DFT results

| crystal | space group | case | theory | remark | result |
|---|---|---|---|---|---|
| insertion reaction SiH2I2 + SiHCl → SiH2ISiHClI in the gas phase | - | - | PW6B95-D3(BJ)//ωB97X-D3(BJ) | - | heat of reaction ΔH at 298 K -197.2 kJ/mol |
| C1 Ti1 | Fm-3m | Ga diffusion by exchange with a vacancy, on C's site, paired with a vacancy of C | optB86b-vdW on r2SCAN geometries | not checked against measurements | solute–vacancy binding energy (positive = attractive) 0.08 eV |
| Si3H8* → SiH3SiH2SiH2* + H* on I-precovered, Si-terminated tetragonal MoSi2(112) (5.6 I/nm²) | - | 1.24 nm² cell | r2SCAN+rVV10//rev-vdW-DF2 | the same calculation in rev-vdW-DF2 missed its lab check on clean surfaces' barriers; the barrier may be far too high, as the path may not begin at the reactant's lowest pose; the surface itself rearranges; the layer rearranges into a higher form than its reference, and a lower one may exist; the search may have missed a lower arrangement of the layer | transition-state energy referenced to the vapour-phase reactant 0.67 eV |
| amorphous 4:1:1 indium-gallium-zinc oxide | - | In atom (with a share of the trapped electrons; neighbours O at 2.10, 2.12, 2.21 and 2.25 Å; H at 2.35 Å; nearest metal In at 2.99 Å; 1.93 Å from the defect) at an O vacancy with one H 2.5 Å away (charge -1; as H on metal; the missing O was bonded to 4 In; the metals nearest to the vacant site are In at 1.9 Å, In at 2.0 Å, In at 2.0 Å, In at 2.4 Å and In at 3.7 Å) | r²SCAN | such values missed their lab check, which had only other elements; a learned potential made the glass; the structure isn't a minimum in HSE06; it may ionize in a larger cell; metals trap two of the electrons, and in HSE06 such forms are almost never as stable as charge +1; includes a lasting rearrangement of the glass | quadrupole coupling constant C_Q of ¹¹⁵In -211 MHz; electric-field-gradient (EFG) asymmetry η 0.52 |
| TiN(100) clean surface | - | reaction SiH2(NEt2)2 → SiH2(NEt2)* + NEt2* (dissociative adsorption), 1.16 nm² cell | rev-vdW-DF2//r2SCAN+rVV10 | not checked against measurements; its electronic state is in doubt | reactant adsorption energy (negative if bound) -2.31 eV; reaction energy ΔE, separated reactants → product -1.17 eV |
| the reaction SiH3CH3* → CH3* + SiH3* on Ni/Si-terminated NiSi(111) precovered with 2.6 PF3 per nm² | - | 1.16 nm² cell | rev-vdW-DF2 | - | carbon-silicon distance in the activated complex (bond being broken) 2.27 Å; imaginary frequency of the transition state (magnitude, rigid slab) 342 cm^-1; net QTAIM charge on the adsorbate in the transition state -0.23 e; E_ZPE(TS) − E_ZPE(IS) -0.05 eV |
| clean Cu(100) | - | C atom (in CH3; bonded to 3 H, and to 2 Cu of the surface; one of 2 alike) of reacted InMe3 (split into CH3In (on Cu) and 2 × CH3 (on Cu)), coverage 0.99 per nm² | r2SCAN+rVV10 | other products may be lower | smallest bond length d(C–H) 1.09 Å; longest C–H bond 1.11 Å; min. C-Cu bond length (to surface) 2.09 Å; distance from C to the farthest surface Cu atom bonded to it 2.18 Å; Δz above the uppermost heavy atom of the adsorbate-free surface 1.9 Å |
| SnF4(001) surface | - | reaction Sn* + 4 F* + 3 Ga(NMe2)3(g) → Sn vacancy + SnF(NMe2)3(g) + 3 GaF(NMe2)2(g) at a top Sn atom (originally bonded to 6 F), 1.65 nm² cell | r2SCAN+rVV10 | this method missed its lab check on which materials etch | overall reaction energy, normalized per atom removed 3.93 eV |
| non-crystalline In-Zn oxide of metal composition In:Zn = 2:1 | - | In atom (bonded to 5 O at 2.10 to 2.16 Å), defect-free, quenched sample 4 | r²SCAN | such values missed their lab check, which had only other elements; a learned potential made the glass | quadrupole coupling constant C_Q of ¹¹⁵In 144 MHz; electric-field-gradient (EFG) asymmetry η 0.88 |
| Ga1 Sb1 | F-43m | in compression along [111], other stresses relaxed | r²SCAN | not checked against measurements; in r2SCAN an instability sets in before the peak | ideal compressive strength σ_c (first local maximum in true stress) 15.5 GPa; compressive ε_eng at σ_peak 18 %; theoretical strength as a fraction of the modulus of elasticity E 0.152 |
| alpha-quartz GeO2 | - | Hf-for-Ge substitution complexed with a N-for-O substitution (Hf_Ge–N_O), in its lowest form at each charge | HSE06 | the pair may not be bound; its two charges lie on unlike sites or axes; not checked against measurements | acceptor ionization energy (0/1-) 3.62 eV; dε(0/-1)/dP, referenced to the VBM 7 meV/GPa; pressure dependence of the (0/-1) level depth below E_C, d(E_C − E_T)/dP 49 meV/GPa |
| gas-phase proton-transfer reaction W(CH3O)Cl5 + CH3OH → W(CH3O)2Cl4 + HCl | - | - | transition-state theory with Eckart tunneling on PW6B95-D3(BJ)//ωB97X-D3(BJ) (ωB97X-V for some structures) | the same calculation in ωB97M-V missed its lab check on rates; part of the path wasn't followed, so the barrier may be higher | common logarithm of the high-pressure limiting rate coefficient in cm³ molecule⁻¹ s⁻¹ at 100 °C -24.6; common logarithm of the high-pressure limiting rate coefficient in cm³ molecule⁻¹ s⁻¹ at 200 °C -22.6; common logarithm of the high-pressure limiting rate coefficient in cm³ molecule⁻¹ s⁻¹ at 300 °C -21.3; common logarithm of the high-pressure limiting rate coefficient in cm³ molecule⁻¹ s⁻¹ at 400 °C -20.3 |